Computed values

When ScAlAs$_{2}$ in #115 is calculated with PBEsol, the elastic tensor component C$_{13}$ is 54.68 GPa, the elastic tensor component C$_{33}$ is 99.09 GPa, the elastic tensor component C$_{44}$ is 2.61 GPa and the Voigt-Reuss-Hill Poisson ratio ν$_{VRH}$ is 0.440.
We ran PBEsol on HfZrCN in #156 and found that its elastic tensor component C$_{13}$ is 108.0 GPa, its elastic tensor component C$_{33}$ is 546.6 GPa, its elastic tensor component C$_{44}$ is 126.5 GPa, its direction-averaged Drude plasma frequency is 4.440 eV, its Drude plasma frequency for light polarized in the basal plane is 3.702 eV and its ħω_p,c is 5.632 eV.